First-principles data

* FrScTe2 [P63/mmc]: SCAN V/N 36.9 Å3/atom
* CsF3 (cesium trifluoride) [R-3m]: HSE06 calculated energy gap 4.41 eV
* Nb2InB2 [Cmmm]: r2SCAN+SOC V/N 13.8 Å3/atom
* ordered Cs2CaTe1.5S0.5 [Cm], +4.5% shear deformation between [001] and [010]: r2SCAN lowest zone-center optical phonon frequency (negative if imaginary) 24.51 cm^-1, average ε∞ 3.577, polarization-averaged long-wavelength refractive index 1.891